First-principles data

crystal	space group	functional	formation energy [eV atom⁻¹]
tetragonal Al5Zn	P4/mmm, No. 123	r2SCAN	0.0